{"compound": "Zn₄AgPd₅", "space_group": "P4/mmm, #123", "system": "(101) face, 11.4 Å slab", "method": "AM05", "computed VBM–CBM gap [eV]": 0.00}
{"compound": "CuWTa₂", "system": "slab model of the (110) surface, ≈9 Å thick, Cu → Pt substitution at the outermost Cu sites", "method": "HISS", "computed VBM–CBM gap [eV]": 0.00}
{"compound": "FrSnAs", "space_group": "P63mc", "method": "HISS+SOC", "computed VBM–CBM gap [eV]": 0.45}
{"compound": "Mo₂ZrHf₃Ge₄", "space_group": "Amm2, #38", "method": "GGA-PBEsol", "computed VBM–CBM gap [eV]": 0.00}
{"compound": "HfSc₂P₂", "space_group": "P4/mbm, #127", "system": "(101) face, 12.7 Å slab", "method": "HSE12", "computed VBM–CBM gap [eV]": 0.00}
{"compound": "PtRhNiAl3", "space_group": "I4/mmm", "method": "r2SCAN+rVV10", "computed VBM–CBM gap [eV]": 0.00}
{"compound": "Fe4NiPt5Cu2", "space_group": "I4/mmm", "method": "r²SCAN", "computed VBM–CBM gap [eV]": 0.00}
{"compound": "AgPdO₂", "space_group": "P2/m, #10", "system": "(001) face, 14.0 Å slab", "method": "GGA-PBEsol", "computed VBM–CBM gap [eV]": 0.00}
{"compound": "Cd₂STe", "space_group": "Pmc2₁, #26", "system": "(010) face, 7.5 Å slab", "method": "HISS+SOC", "computed VBM–CBM gap [eV]": 1.95}
{"compound": "WMo2Ge4Si2", "space_group": "Fmm2", "method": "HSE", "computed VBM–CBM gap [eV]": 0.00}
{"compound": "SnAu₂Y₂", "space_group": "P4₂/mnm, #136", "method": "HSE03", "computed VBM–CBM gap [eV]": 0.00}
{"compound": "Cs3ClBr2", "space_group": "P-3m1", "system": "(10-10) surface, 13.0 Å film", "method": "GGA-PBEsol", "computed VBM–CBM gap [eV]": 3.17}
{"compound": "rhodium bromide", "space_group": "C2/m, #12", "method": "HISS", "computed VBM–CBM gap [eV]": 3.30}
{"compound": "CuPt₂Y", "space_group": "I4/mmm, #139", "system": "(100) face, 10.2 Å slab", "method": "HSE", "computed VBM–CBM gap [eV]": 0.00}
{"compound": "Sn₂ZrS₆", "space_group": "P3̄1m, #162", "system": "ultrathin sheet, 2L", "method": "HSE06+D3", "computed VBM–CBM gap [eV]": 1.86}
{"compound": "K₂TeBr₄I₂", "space_group": "C2/m, #12", "method": "HSE", "computed VBM–CBM gap [eV]": 2.58}
{"compound": "Pt2Te2Se3S5", "space_group": "P1", "method": "B1WC", "computed VBM–CBM gap [eV]": 0.88}
{"compound": "Pb₄CaTeSe₄", "space_group": "I4/m, #87", "method": "HSE", "computed VBM–CBM gap [eV]": 1.50}
{"compound": "Al₃CuAg₄", "space_group": "P2/m, #10", "system": "(110) face, 9.8 Å slab", "method": "r2SCAN+D4+SOC", "computed VBM–CBM gap [eV]": 0.00}
{"compound": "Sr₂Ba₅", "system": "slab model of the (112̄0) surface, roughly 10 Å in thickness, corresponding to a {110} face of the cubic parent", "method": "HSE", "computed VBM–CBM gap [eV]": 0.00}
{"compound": "V₂Ti₃ZrC₆", "space_group": "C2/m, #12", "method": "HSE", "computed VBM–CBM gap [eV]": 0.00}
{"compound": "lanthanum orthoantimonate", "space_group": "C2/c, #15", "system": "(001) face, 10.2 Å slab", "method": "PBEsol+D3(BJ)", "computed VBM–CBM gap [eV]": 2.12}
{"compound": "MgSc2MnO6", "space_group": "R-3", "system": "(11-20) surface, 5.3 Å film", "method": "HSE", "computed VBM–CBM gap [eV]": 2.86}
{"compound": "Mo₄NbTa₃", "space_group": "Im3̄m, #229", "method": "r²SCAN", "computed VBM–CBM gap [eV]": 0.00}